r2SCAN predicts that FeCd3Se4 in P-42m has a c44 of 23.84 GPa, a largest local magnetic moment (spin contribution) of 3.462 μB, a Poisson's ratio (Voigt–Reuss–Hill average) of 0.365, a polycrystalline longitudinal elastic wave velocity vl of 3.733 km s⁻¹, a vt (polycrystal) of 1.720 km s⁻¹ and an elastic-constant Debye temperature TD of 191.7 K.